Calculated properties

formula & system & theory & result \\
\hline
Si(111):H with one H per top Si & etch step (*Si)3SiCl + HCl(g) → (*Si)2SiCl2 + *SiH (HCl breaking the Si-Si back bond), surface area of 1.15 nm² per cell & r2SCAN+rVV10 & ΔZPE of adsorption before reaction 0.03 eV \\
hydroxylated α-cristobalite SiO2(101) surface with a single-silanol density of 4.9 OH/nm² & etch step (*NH)2(*O)SiF + HCl(g) → (*NH)(*O)SiClF···*NH2 (HCl adding across the Si-N back bond; NH in place of two of the site's O neighbours), surface area of 1.63 nm² per cell & r2SCAN+rVV10 & ΔZPE of adsorption before reaction 0.06 eV; change in zero-point energy from the separated reactants to the product 0.21 eV \\